Simulation summary

* gaseous Pt(CO)3(NMe3), name: tricarbonyl(trimethylamine)platinum: PBE0-D3(BJ)//ωB97X-D3(BJ) (remark: not checked against measurements) vertical ionization potential 7.86 eV, IP_ad 7.28 eV, adiabatic electron affinity EA_ad (anion fragments into a weakly bound complex) 1.23 eV, vertical detachment energy of the anion (weakly bound fragments) 1.61 eV